Simulation summary

With r2SCAN-D4/SMD//B3LYP-D4, we obtain for aqueous-phase silicon–nitrogen bond hydrolysis assisted by H₂SO₄ in silicon nitride modeled as the SiF₃-NHSiH₃ cluster (microsolvated by 3 additional H2O, c(preassociated etchant) = 1 mol/L, associative path) (remark: this method missed its lab check; no saddle was found, so a constrained structure stands in for it) a Gibbs energy of the fifth transition state relative to the separated reactants (Si-N breaks, 25 °C) of 10.4 kJ/mol.

With LC-ωPBE-D3(BJ)/SMD//B3LYP-D4, we obtain for H₃PO₄-mediated Si–O bond scission in the SiO₂ model cluster SiF₃-OSi(OH)₃ in water (explicit solvation by 4 further H2O, 1 mol dm⁻³ etchant, by an associative mechanism) (remark: this method missed its lab check; the vibrations don't confirm a saddle) a Gibbs energy of the fifth transition state relative to the separated reactants (Si-O breaks, 25 °C) of 38.7 kJ/mol.